Calculated properties

When the (110) facet of Ti-Ru-Rh compound Ti5Ru4Rh (space group P4/mmm) (8.6 Å thick film) is calculated with DFT (PBEsol), the surface energy is 2.62 J/m².

We ran r2SCAN meta-GGA on a (10-10) film of Sc3Ru2NiSn3 (about 13 Å thick (on the ordered crystal's own axes), with Lu for the outermost Sc) and found that its density of states within about 0.2 eV of the Fermi level is 0.775 states/eV per atom.

When a Pb dopant on a Sb site in zirconium ruthenium antimonide Zr5RuSb3 (space group P6_3/mcm) (substitution level 1/12) is calculated with PET-MAD-S 1.6 (machine-learned potential), the substitution energy is 0.80 eV.

When the (001) surface of CaCoF4 (space group I41/a) (5.5 Å film) is calculated with r2SCAN meta-GGA, the electron affinity is 3.45 eV.